Computed values

When the reaction Mo((CH3)3CN)2* → Mo(CH3C(CH2)(CH3)N)((CH3)3CN)* + H* on Mo(110) is calculated with optB88-vdW//rev-vdW-DF2 (remark: this method puts whole depositions too far uphill; a ligand is bound by another atom than usual), the reaction energy (each species adsorbed separately) is -0.62 eV.
When an N atom (bonded to 2 C and Hf, and to Ti of the surface; one of 2 alike) of intact adsorbed HfCp(NMe2)3 on clean C54-TiSi2(001) (at a coverage of 0.64/nm²) is calculated with r²SCAN+rVV10 (remark: the thin slab distorts; the surface is metastable, as it has a lower form; partly dissociated, with a bond stretched by over 18%), the bond length N-C is 1.48 Å, the bond length N-Hf is 2.28 Å, the bond length N-Ti (to the surface) is 2.19 Å and the height above the adsorbate-free surface's top heavy atom is 2.3 Å.
When α-RhBi2 (at the r2SCAN equilibrium geometry, lattice constants ordered b < a < c) is calculated with r²SCAN + Boltzmann transport with a constant mean free path (remark: not checked against measurements), the transverse orbital magnetoresistance Δρ/ρ (averaged over three axes, with field times mean free path at 100 T nm) is 2.7 %, the transverse orbital magnetoresistance Δρ/ρ (averaged over three axes, with field times mean free path at 1000 T nm) is 110 %, the longitudinal orbital magnetoresistance Δρ/ρ (averaged over three axes, with field times mean free path at 100 T nm) is 1.1 % and the longitudinal orbital magnetoresistance Δρ/ρ (averaged over three axes, with field times mean free path at 1000 T nm) is 20 %.
We ran ωB97M-V/SMD//B3LYP-D4 with 12 explicit outer waters plus a DLPNO-CCSD(T) correction found without them on the equilibrium in water between reactants [Ge(OH)5]⁻ + C3H4O4 and products [Ge(C3H2O4)(OH)3(H2O)]⁻ + H2O (ligand, in any protonation state: malonate) (remark: not checked against measurements, and ωB97M-V/SMD's mean absolute error on binding constants is 1.8 log units) and found that its log10 of the equilibrium constant at 25 °C is 4.6.